DFT results

[r2SCAN] monoclinic GeNa [#14]: hole effective mass along [010] = 0.79 mₑ, hole effective mass at 4° from [10−1] = 0.93 mₑ, hole effective mass at 2° from [101] = 1.3 mₑ
[r²SCAN+U+rVV10] trigonal Br9Cr2Cs3Na [#164]: in-plane (ab) hole effective mass = 2.1 mₑ, hole effective mass along c = 2.9 mₑ
[r²SCAN+rVV10] orthorhombic perovskite CaCsI3: hole effective mass along [010] = 1.7 mₑ, hole effective mass along c = 2.9 mₑ, a-axis hole effective mass = 3.3 mₑ
[r²SCAN+rVV10] monoclinic Cl6SnTi [#12]: hole effective mass at 3° from [101] = 0.21 mₑ, hole effective mass at 4° from [10−1] = 0.38 mₑ
[r2SCAN] hexagonal Al2P2Sr [#194]: in-plane (ab) hole effective mass = 0.59 mₑ, hole effective mass along c = 0.11 mₑ
[r²SCAN+rVV10] monoclinic CH6GeI3N3 [#14]: hole effective mass along [010] = 1.9 mₑ, m_h at 11° to [100] = 1.9 mₑ, valence-band hole effective mass at an angle of 11° to the reciprocal axis c* = 3.9 mₑ
[r2SCAN] rhombohedral K4O12RaU3 [#166]: in-plane (ab) hole effective mass = 4.2 mₑ, hole effective mass along c = 3.0 mₑ
[r²SCAN+U] Li4CoGeO6 [C2]: hole effective mass at 4° from [101] = 1.4 mₑ, hole effective mass along [010] = 2.9 mₑ, hole effective mass at 6° from [10−1] = 21 mₑ
[r²SCAN+rVV10] monoclinic In2S4Zn [#10]: m_h* (⊥ ab plane) = 0.36 mₑ, hole effective mass along [010] = 3.2 mₑ, a-axis hole effective mass = 4.2 mₑ
[r2SCAN] trigonal KMo2O8Rb3 [#164]: in-plane (ab) hole effective mass = 8.2 mₑ, hole effective mass along c = 20 mₑ
[r²SCAN+rVV10] TlBrF [Pm]: m_h at 4° to [100] = 0.45 mₑ, hole effective mass along [010] = 2.7 mₑ, valence-band hole effective mass at an angle of 4° to the reciprocal axis c* = 3.3 mₑ
[r²SCAN+rVV10] orthorhombic Br4Rb2Sr [#55]: hole effective mass along [010] = 1.8 mₑ, hole effective mass along c = 2.6 mₑ, a-axis hole effective mass = 4.7 mₑ
[r²SCAN+U+rVV10] tetragonal Br7Fr3Mn2 [#139]: in-plane (ab) hole effective mass = 4.6 mₑ, hole effective mass along c = 2.6 mₑ
[r2SCAN] triclinic MgO7P2Sn [#2]: hole effective mass at 16° from [110] = 3.0 mₑ, hole effective mass at 9° from [1−11] = 9.6 mₑ, hole effective mass at 16° from [1−1−1] = 21 mₑ
[r2SCAN] monoclinic Nb2O15P4 [#4]: m_h at 7° to [100] = 21 mₑ, hole effective mass along [010] = 27 mₑ
[r²SCAN+rVV10] triclinic C12H19Ga [#2]: m_h* (4° from b) = 6.8 mₑ, m_h at 4° to the (100) plane normal = 13 mₑ, hole effective mass at 3 degrees from the crystallographic c direction = 26 mₑ
[r2SCAN] orthorhombic Ba4O8PdTa [#65]: hole effective mass along c = 0.62 mₑ, a-axis hole effective mass = 0.64 mₑ
[r²SCAN+rVV10] orthorhombic Ba2InSe5Tb [#36]: hole effective mass along [010] = 0.46 mₑ, a-axis hole effective mass = 2.3 mₑ, hole effective mass along c = 2.4 mₑ
[r²SCAN+U] Fe2Ti3Nb(PO4)6 [P1]: hole effective mass at 2° from [111] = 30 mₑ
[r²SCAN+U] CrO(PO4) [Pnma]: hole effective mass along [010] = 1.7 mₑ, hole effective mass along c = 8.0 mₑ, a-axis hole effective mass = 44 mₑ
[r2SCAN] Na2SnF4 [C2/c]: valence-band hole effective mass at an angle of 5° to the reciprocal axis c* = 3.8 mₑ, m_h at 5° to [100] = 8.8 mₑ, hole effective mass along [010] = 10 mₑ
[r²SCAN+rVV10] monoclinic C18H13BrN2O2 [#7]: hole effective mass along [010] = 1.8 mₑ, a-axis hole effective mass = 4.9 mₑ
[r²SCAN+rVV10] monoclinic C24H26Cl14N4Si [#12]: a-axis hole effective mass = 4.8 mₑ
[r²SCAN+rVV10] monoclinic ClHSeTl2 [#11]: hole effective mass along [010] = 0.33 mₑ, m_h at 6° to the (100) plane normal = 0.60 mₑ, hole effective mass at 6 degrees from the crystallographic c direction = 1.5 mₑ